Calculations on F on O's site next to Si on Hf's site in HfO2 [Pca21] (charge 0, spin 1/2, on the O site with 3 Hf at a mean 2.10 Å, about C1 symmetry, nucleus: O with 3 Hf at 2.09 to 2.16 Å, 2.51 Å from the atom with the most spin) with r2SCAN on HSE06 geometries (remark: this charge is never the stable one; the electron may be partly the host's own; in a test radical the isotropic part was over 25% off the all-electron value) yield an a_iso(¹⁷O) of -38.8 MHz and a ¹⁷O anisotropic HFCC A_aniso (A∥ = A_iso + 2A_aniso) of -4.98 MHz.